First-principles data

r2SCAN run on TiSi2 (titanium disilicide) (Fddd, No. 70), free-standing 1.24 nm thick (111) film, a<b<c axis convention, 20 atomic layers, both sides ending in Si with the cut 0.28 Å above the next Si layer, ordered layer of adsorbed H (4.4 atoms/nm²) on the top surface, evaluated at 300 K for current along [10-1] (remark: not checked against measurements; for the clean film: partly reconstructed from the ideal cut) finished: ballistic conductance relative to the clean film along the same crystal direction = 0.898